Computed values

According to r2SCAN meta-GGA, the Ti-Rh-Cu compound TiRhCu2 (space group I4/mmm) has a nearest-neighbour Cu–Cu distance of 2.52 Å and a NN Ti–Rh separation of 2.52 Å.
At the r2SCAN meta-GGA level, the Au-In-Al compound AuInAl (space group P4/nmm) shows a NN Au–Al separation of 2.59 Å and a NN Au–In separation of 2.85 Å.
At the r2SCAN meta-GGA level, Tm2O2Se (space group P-3m1) shows a NN Tm–O separation of 2.23 Å and a NN Tm–Se separation of 2.92 Å.
At the r2SCAN meta-GGA level, Ba3InAl2O8 (space group C2/m) shows a NN Al–O separation of 1.75 Å, a NN In–O separation of 2.15 Å and a NN Ba–O separation of 2.55 Å.
At the r2SCAN+U+rVV10 level, Fe2SbI8 (space group Cm) shows a NN Fe–I separation of 2.51 Å and a NN Sb–I separation of 2.93 Å.
At the r2SCAN meta-GGA level, HfZr2Pd2 (space group P4/mbm) shows a NN Zr–Pd separation of 2.74 Å and a NN Hf–Pd separation of 3.01 Å.
At the r2SCAN+rVV10 level, the rubidium actinium uranium selenide Rb2Ac2USe6 (space group C2/m) shows a NN U–Se separation of 2.85 Å, a NN Ac–Se separation of 3.09 Å and a NN Rb–Se separation of 3.46 Å.
According to r2SCAN+U, the lithium manganese tin oxide Li2MnSn3O8 (space group R-3m) has a NN Li–O separation of 2.05 Å, a NN Sn–O separation of 2.07 Å and a NN Mn–O separation of 2.20 Å.